Task: estimate the RPBE result for Ba2AgAuBi2 [P-3m1, trigonal] (2:2 superlattice).
Answer: B_0 34 GPa